Computed values

| Compound | Space group | Theory | Remark | Highest phonon wavenumber at q = 0 (without LO–TO splitting) [cm^-1] |
|---|---|---|---|---|
| AgBa2NPt | P4/mmm | PBEsol | without LO-TO splitting | 812 |
| FeNiPt2 | P4/mmm | HSE06 | without LO-TO splitting | 245 |